Calculated properties

crystal, case, method, remark, binding energy (positive if bound) relative to interstitial H 0.2 Å into the amorphous HfO2 (Fermi level at the CBM of monolayer MoS2) [eV]
Cl on S's site with added H near the interface of amorphous HfO2 on monolayer MoS2, "defect depth 1.3 Å from interface 1, host monolayer MoS2", HSE06+D3(BJ), one site in one model; a lower electronic state wasn't relaxed; includes a wider rearrangement of the stack; its depth differs with its charge; not checked against measurements, -0.63